{"formula": "V2B3", "sg": "Cmcm", "case": "(151) surface", "xc": "r²SCAN", "surface energy per unit area [J m⁻²]": 3.12}
{"formula": "Si2BAs", "sg": "I-42d", "case": "(114) surface", "xc": "r2SCAN+rVV10", "remark": "may be polar", "surface energy per unit area [J m⁻²]": 1.74}
{"formula": "Ho2CdTe4(100) surface", "sg": "Fd-3m", "xc": "r²SCAN", "surface energy per unit area [J m⁻²]": 0.44}
{"formula": "Sr2FeTaO6", "sg": "P21/c", "case": "(110) surface", "xc": "r²SCAN", "surface energy per unit area [J m⁻²]": 1.28}
{"formula": "Hf7SiO16(011) surface", "sg": "P1", "xc": "r²SCAN", "surface energy per unit area [J m⁻²]": 1.29}
{"formula": "Sr4Rh", "sg": "Cmce", "case": "(010) surface", "xc": "r2SCAN+rVV10", "surface energy per unit area [J m⁻²]": 0.37}
{"formula": "In2Se", "sg": "P-3m1", "case": "(01-11) surface", "xc": "r2SCAN+rVV10", "surface energy per unit area [J m⁻²]": 0.39}
{"formula": "Zr3Rh(210) surface", "sg": "I-42m", "xc": "r²SCAN", "surface energy per unit area [J m⁻²]": 1.70}
{"formula": "Cu2BeSiTe4(110) surface", "sg": "I-4", "xc": "r²SCAN", "surface energy per unit area [J m⁻²]": 0.55}
{"formula": "BiInS3(20-1) surface", "sg": "P2_1/m", "xc": "r2SCAN+rVV10", "surface energy per unit area [J m⁻²]": 0.45}
{"formula": "PbLu2Te4(001) surface", "sg": "P2/m", "xc": "r2SCAN+rVV10", "remark": "may be polar", "surface energy per unit area [J m⁻²]": 0.67}
{"formula": "chalcopyrite copper aluminum diselenide(211) surface", "xc": "r²SCAN", "surface energy per unit area [J m⁻²]": 0.57}
{"formula": "Hf3InC2", "sg": "P63/mmc", "case": "(10-10) surface", "xc": "r²SCAN", "surface energy per unit area [J m⁻²]": 2.04}
{"formula": "β-MnS", "sg": "F-43m", "case": "(331) surface", "xc": "r2SCAN+rVV10", "remark": "may be polar", "surface energy per unit area [J m⁻²]": 0.92}
{"formula": "Hf2MoAl3(11-20) surface", "sg": "P6_3/mmc", "xc": "r²SCAN", "surface energy per unit area [J m⁻²]": 1.91}
{"formula": "Y2MnFeO6(10-1) surface", "sg": "P2_1/c", "xc": "r²SCAN", "surface energy per unit area [J m⁻²]": 1.29}
{"formula": "ordered W0.25Mo0.75(001) surface", "sg": "Ibam", "xc": "r²SCAN", "remark": "perhaps lowered by a distortion", "surface energy per unit area [J m⁻²]": 2.53}
{"formula": "Nb6Si5(121) surface", "sg": "Ibam", "xc": "r²SCAN", "surface energy per unit area [J m⁻²]": 2.14}
{"formula": "Nb8Ru(133) surface", "sg": "Fmmm", "xc": "r2SCAN+rVV10", "surface energy per unit area [J m⁻²]": 2.65}
{"formula": "Pd13Te2", "sg": "P-1", "case": "(010) surface", "xc": "r²SCAN", "surface energy per unit area [J m⁻²]": 1.09}
{"formula": "GeAs3Se6", "sg": "R3", "case": "(01-18) surface", "xc": "r2SCAN+rVV10", "surface energy per unit area [J m⁻²]": 0.22}
{"formula": "perovskite holmium scandate(121) surface", "xc": "r²SCAN", "surface energy per unit area [J m⁻²]": 1.36}
{"formula": "Sr3Ga3TaSi2O14", "sg": "P321", "case": "(11-20) surface", "xc": "r²SCAN", "remark": "may be polar", "surface energy per unit area [J m⁻²]": 1.48}
{"formula": "CsSmCdSe3(010) surface", "sg": "Cmcm", "xc": "r2SCAN+rVV10", "surface energy per unit area [J m⁻²]": 0.31}